formula  space group  system  theory  remark  change of the net moment by a vacancy [μB]
Pb4SnSe5  R-3m  neutral Pb vacancy  r2SCAN+rVV10  -  0.00
orthorhombic Sr3WN4  Pmn2_1  neutral N vacancy (V_N)  r2SCAN meta-GGA  -  1
CaSc5Pd6  Cmmm  neutral Sc vacancy  r2SCAN meta-GGA  -  0.00
RbLaSe2  R-3m  neutral La vacancy  r2SCAN+rVV10  -  1
tetragonal AgCuZnSiTe4  I-4  neutral Cu vacancy (V_Cu)  r2SCAN+rVV10  -  0.00
Cs2SiB4O9  C2  neutral O vacancy  r2SCAN meta-GGA  -  0.00
tetragonal sodium dysprosium tungstate  I-4  neutral W vacancy (V_W)  r2SCAN meta-GGA  4f moments left out  0.00
orthorhombic BaInBi  Pnma  neutral In vacancy (V_In)  r2SCAN+rVV10  -  0.00
tetragonal Pb3SnTe4  P4/mmm  neutral Te vacancy (V_Te)  r2SCAN+rVV10  -  0.00
tetragonal Mo6AlGe  P-4m2  neutral Mo vacancy (V_Mo)  r2SCAN meta-GGA  -  0.00
orthorhombic AcCoC2  Amm2  neutral C vacancy (V_C)  r2SCAN meta-GGA  -  0.00
orthorhombic Ag2CdGeS4  Pna2_1  neutral S vacancy (V_S)  r2SCAN meta-GGA  -  0.00
monoclinic YAgGa  C2/m  neutral Y vacancy (V_Y)  r2SCAN meta-GGA  -  0.00
Ag2HgS2  C2/m  neutral S vacancy  r2SCAN+rVV10  -  0.00
Ag2BeSnS4  I-4  neutral S vacancy  HSE06+D3  -  0.00
MgHf3N4  C2/m  neutral N vacancy  r2SCAN meta-GGA  -  0.00